Calculated properties

Calculations on orthorhombic SrCuO2 (+2% uniaxial deformation along [010]) with HSE06 hybrid DFT yield a maximum atom-resolved spin moment of 0.717 μB, an elastic strain energy of 2.128 meV/atom and a uniaxial normal stress (compression negative) of 2.432 GPa.
Calculations on BaNa2GeSSe3 (P1) with DFT (PBEsol) (remark: doubtful: it relaxed to a cell whose proportions differ from the given one's by over 8%) yield a m_e* of 0.46 mₑ.
With r2SCAN meta-GGA, we obtain for Ga5Al3N5As3 (Pm) an average of the 4 shortest interatomic distances from the N site of 1.930 Å.
With mTASK, we obtain for BeMg3S4 (I-42m) a m_h* (harmonic average over directions) of 0.799 mₑ.
With r2SCAN meta-GGA, we obtain for ordered Sn0.2Ge0.8Se (Immm) a ΔE_f of -0.18 eV/atom.
Calculations on Pb4SnSTe4 (I4mm) with DFT (PBEsol) yield a ΔE_f of -0.36 eV/atom.
With PBEsol+D3(BJ), we obtain for C4H6O2 (P21/c) a calculated minimum direct energy gap of 5.038 eV.
Calculations on Hf2Mn3Ir (R-3m) (120° magnetic order) with DFT-LDA (remark: doubtful) yield an energy difference ΔE with respect to the FM-initialised solution of -2.036 meV per Mn atom.
With HSE06 hybrid DFT, we obtain for MnCrF5 (C2/c) a calculated VBM–CBM gap of 3.74 eV.
With r2SCAN meta-GGA, we obtain for Ni3CuO (Pm-3m) a Poisson's ratio ν_H in the Hill approximation of 0.389, a speed of sound (longitudinal, polycrystalline) of 5.645 km/s, a polycrystalline transverse sound velocity of 2.408 km/s and a Debye temperature (elastic) of 370.3 K.
Calculations on ordered GaAsSe1.5Te1.5 (P2/m) with DFT-LDA yield an electronic DOS in a window of about ±0.2 eV centered on the Fermi energy of 0.309 states/eV per atom.
With r2SCAN meta-GGA, we obtain for Pd2AuTl (P42/mmc) a ΔE_f of -0.16 eV/atom.
Calculations on Mg2HfAsO6 (R3) with SevenNet-0 (machine-learned potential) yield a lowest optical phonon frequency at Γ (imaginary shown as negative) of 142.6 cm^-1.
Calculations on AgCuAl2S4 (I-42m) (at 15 gigapascals) with HSE06 hybrid DFT yield a calculated VBM–CBM gap of 2.95 eV.
Calculations on CaTa2O6 (C2/m) with HSE06+BSE yield an E_b^exc of the direct-exciton ground state of 1.061 eV, an energy of the lowest optically active exciton of 5.193 eV and a refractive index at 589 nm including excitonic effects of 2.042.
Calculations on B20 CoSi (P213) with MACE-MPA-0 (machine-learned potential) yield an atomic volume of 10.7 A^3/atom.